{"compound": "ordered Mg₁.₅Zn₀.₅Ag", "space_group": "Cmmm", "method": "r2SCAN", "ε″ (interband, 3 eV)": 3.6, "ε″ (interband, 5 eV)": 1.9}
{"compound": "Ga7 Zn5", "space_group": "C2/m", "method": "r2SCAN", "ε″ (interband, 3 eV)": 6.4, "ε″ (interband, 5 eV)": 1.1}
{"compound": "Ba2AgIn", "space_group": "P4/mmm", "method": "r2SCAN", "ε″ (interband, 0.5 eV)": 49, "ε″ (interband, 0.75 eV)": 33, "ε″ (interband, 1 eV)": 23, "ε″ (interband, 1.25 eV)": 21, "ε″ (interband, 1.5 eV)": 14, "ε″ (interband, 2 eV)": 11}
{"compound": "Cu5Zn2", "space_group": "C2/c", "method": "r2SCAN", "ε″ (interband, 0.5 eV)": 37, "ε″ (interband, 0.75 eV)": 25, "ε″ (interband, 1 eV)": 19, "ε″ (interband, 1.25 eV)": 24, "ε″ (interband, 1.5 eV)": 21, "ε″ (interband, 2 eV)": 6.0}
{"compound": "LaY3Ga4", "space_group": "P4/mmm", "method": "r2SCAN", "ε″ (interband, 3 eV)": 12, "ε″ (interband, 5 eV)": 5.1}
{"compound": "As1 Cr2 Se1", "space_group": "P-6m2", "method": "r2SCAN", "ε″ (interband, 3 eV)": 8.3, "ε″ (interband, 5 eV)": 8.9}
{"compound": "Sc6 Te2 W1", "space_group": "P-62m", "method": "r2SCAN", "ε″ (interband, 0.5 eV)": 36, "ε″ (interband, 0.75 eV)": 43, "ε″ (interband, 1 eV)": 25, "ε″ (interband, 1.25 eV)": 23, "ε″ (interband, 1.5 eV)": 21, "ε″ (interband, 2 eV)": 24}
{"compound": "Na3Tl2TaSe6", "space_group": "C2/m", "method": "r²SCAN+rVV10", "ε″ (interband, 3 eV)": 4.1, "ε″ (interband, 5 eV)": 8.4}
{"compound": "Pd1 Sc2 Si1", "space_group": "Amm2", "method": "r2SCAN", "ε″ (interband, 3 eV)": 11, "ε″ (interband, 5 eV)": 9.0}
{"compound": "Ag3 Pd2 Sr3", "space_group": "Cmcm", "method": "r2SCAN", "ε″ (interband, 3 eV)": 6.3, "ε″ (interband, 5 eV)": 2.8}
{"compound": "Co6 Hf1 P4", "space_group": "P-6m2", "method": "r2SCAN", "ε″ (interband, 0.5 eV)": 25, "ε″ (interband, 0.75 eV)": 32, "ε″ (interband, 1 eV)": 32, "ε″ (interband, 1.25 eV)": 24, "ε″ (interband, 1.5 eV)": 23, "ε″ (interband, 2 eV)": 21}
{"compound": "Au3 Ca2 In4", "space_group": "Pnma", "method": "r2SCAN", "ε″ (interband, 0.5 eV)": 82, "ε″ (interband, 0.75 eV)": 59, "ε″ (interband, 1 eV)": 44, "ε″ (interband, 1.25 eV)": 32, "ε″ (interband, 1.5 eV)": 26, "ε″ (interband, 2 eV)": 21}
{"compound": "Pd2 Sc3 Zn3", "space_group": "P-62m", "method": "r2SCAN", "ε″ (interband, 0.5 eV)": 115, "ε″ (interband, 0.75 eV)": 83, "ε″ (interband, 1 eV)": 44, "ε″ (interband, 1.25 eV)": 26, "ε″ (interband, 1.5 eV)": 18, "ε″ (interband, 2 eV)": 15}
{"compound": "Al8 Rh2 Si1", "space_group": "C2/m", "method": "r2SCAN", "ε″ (interband, 3 eV)": 27, "ε″ (interband, 5 eV)": 9.4}
{"compound": "Ca2 Pt4 Sb3 Sn1", "space_group": "P-4m2", "method": "r2SCAN", "ε″ (interband, 3 eV)": 8.7, "ε″ (interband, 5 eV)": 7.1}
{"compound": "Ca2 Ru1 Sn2", "space_group": "C2/m", "method": "r2SCAN", "ε″ (interband, 3 eV)": 9.0, "ε″ (interband, 5 eV)": 6.1}
{"compound": "Pt2 S6 Te1", "space_group": "P-31m", "method": "r²SCAN+rVV10", "ε″ (interband, 0.5 eV)": 0.43, "ε″ (interband, 0.75 eV)": 7.6, "ε″ (interband, 1 eV)": 8.6, "ε″ (interband, 1.25 eV)": 5.9, "ε″ (interband, 1.5 eV)": 7.1, "ε″ (interband, 2 eV)": 9.3}
{"compound": "Ag5 S6 Sb1", "space_group": "C2/m", "method": "r2SCAN", "ε″ (interband, 0.5 eV)": 70, "ε″ (interband, 0.75 eV)": 29, "ε″ (interband, 1 eV)": 19, "ε″ (interband, 1.25 eV)": 11, "ε″ (interband, 1.5 eV)": 6.1, "ε″ (interband, 2 eV)": 3.7}
{"compound": "Fe5Si", "space_group": "P4/mmm", "method": "r2SCAN", "ε″ (interband, 3 eV)": 15, "ε″ (interband, 5 eV)": 6.4}
{"compound": "In1 Pd3 Ti2", "space_group": "P-3m1", "method": "r2SCAN", "ε″ (interband, 0.5 eV)": 97, "ε″ (interband, 0.75 eV)": 50, "ε″ (interband, 1 eV)": 29, "ε″ (interband, 1.25 eV)": 24, "ε″ (interband, 1.5 eV)": 20, "ε″ (interband, 2 eV)": 14}
{"compound": "Cu2AgGa", "space_group": "Pmmn", "method": "r2SCAN", "ε″ (interband, 3 eV)": 13, "ε″ (interband, 5 eV)": 4.9}
{"compound": "cubic scandium trihydride", "method": "r2SCAN", "ε″ (interband, 0.5 eV)": 69, "ε″ (interband, 0.75 eV)": 46, "ε″ (interband, 1 eV)": 35, "ε″ (interband, 1.25 eV)": 26, "ε″ (interband, 1.5 eV)": 19, "ε″ (interband, 2 eV)": 16}
{"compound": "Al5 Ca2 Ga2", "space_group": "P4/mmm", "method": "r2SCAN", "ε″ (interband, 3 eV)": 16, "ε″ (interband, 5 eV)": 5.0}
{"compound": "Hf6 W1 Zn5", "space_group": "Cmmm", "method": "r2SCAN", "ε″ (interband, 3 eV)": 19, "ε″ (interband, 5 eV)": 8.4}